{"compound": "Mg5Rh6Sn", "space_group": "Cmmm", "method": "PBEsol", "remark": "without LO-TO splitting", "highest Γ-point phonon frequency [1/cm]": 332}
{"compound": "ZnCd2Te3", "space_group": "Cmc21", "method": "r2SCAN", "computed band gap [eV]": 1.37}
{"compound": "Ni3ZnAl2", "space_group": "P4/mmm", "system": "(110) surface, 8.1 Å film", "method": "r2SCAN+rVV10", "electron work function [eV]": 4.89}
{"compound": "magnesium titanium oxide (MgTi4O8)", "space_group": "No. 216", "system": "(001) surface plane, 4.2 Å thick layer", "method": "HISS", "remark": "doubtful", "computed band gap [eV]": 0.35}
{"compound": "In4GaP4As", "space_group": "No. 119", "system": "(100) surface plane, 4.1 Å thick layer", "method": "vdW-DF2", "E_vac − E_CBM [eV]": 4.25}
{"compound": "cubic palladium diselenide", "method": "SG4", "heat of formation [eV/atom]": -0.30}
{"compound": "intermetallic TiNi2ZnAl4", "space_group": "No. 12", "system": "substitutional hafnium impurity at the titanium site (Hf_Ti), sublattice concentration 1/4", "method": "r2SCAN", "density of states N(E) averaged over approximately EF ± 0.4 eV [states/eV per atom]": 0.396}
{"compound": "CaGe2O5", "space_group": "No. 2", "system": "substitutional molybdenum impurity at the germanium site (Mo_Ge) (site 2 of 3), sublattice concentration 1/12", "method": "HSE06", "a [angstrom]": 5.444, "unit-cell edge length b [angstrom]": 5.585, "cell parameter along the c axis [angstrom]": 6.962, "average nearest-neighbor distance at the 6-coordinate dopant site [angstrom]": 2.010, "atomic volume change ΔΩ/Ω0 [%]": 1.646}
{"compound": "intermetallic MgSc2Hf", "space_group": "No. 166", "system": "(10-10) surface plane, 4.6 Å thick layer", "method": "r2SCAN", "density of states N(E) averaged over approximately EF ± 0.2 eV [states/eV per atom]": 1.644}
{"compound": "intermetallic PtAuAg2", "space_group": "No. 12", "method": "PET-MAD-S 1.6 (machine-learned potential)", "bulk modulus B0 [GPa]": 129}
{"compound": "CaF2-type cobalt disilicide", "system": "substitutional arsenic impurity at the cobalt site (As_Co), sublattice concentration 1/8", "method": "HSE06", "density of states N(E) averaged over approximately EF ± 0.4 eV [states/eV per atom]": 0.157}
{"compound": "RuFeIrSi", "space_group": "F-43m", "method": "PBEsol+DMFT", "largest long-lived d-shell local moment in the paramagnetic state [μ_B]": 2.783, "largest instantaneous d-shell magnetic moment [μ_B]": 2.939}
{"compound": "Sr2V2O7 (distrontium divanadate)", "space_group": "No. 12", "method": "LDA+U", "effective mass of electrons [m₀]": 1.92}
{"compound": "intermetallic CaNi2Ga2", "system": "film with its surfaces parallel to the (100) planes, ≈8 Å thick, Ca → Eu substitution at the outermost Ca sites", "method": "HISS", "DOS spin polarization near EF [%]": -5.41, "max. atomic spin moment ms [μ_B]": 6.956}
{"compound": "lithium iridium silicide (Li2IrSi3)", "space_group": "No. 194", "method": "r2SCAN+SOC", "computed band gap [eV]": 0.00, "measured": "Li2IrSi3 (phase not stated): band gap 0 eV (a metal, no gap)"}
{"compound": "molybdenum cobalt boride (Mo2CoB2)", "space_group": "No. 71", "method": "r2SCAN", "volume per atom [Å³ per atom]": 10.1}